Calculated properties

Within DFT (LDA), cubic Nb₃TiC₄ in Pm3̄m (on the lattice of Nb3CrC4) (remark: without LO-TO splitting) is found to have a highest phonon wavenumber at q = 0 (without LO–TO splitting) of 646 cm⁻¹.